* RaAgSF (P4/nmm, no. 129), +3% strain along the [001] axis, no transverse cell relaxation: r²SCAN theoretical Eg 1.58 eV
* MoSi2-type Cr2Al, -2% uniaxial deformation along [100]: DFT-LDA theoretical Eg 0.00 eV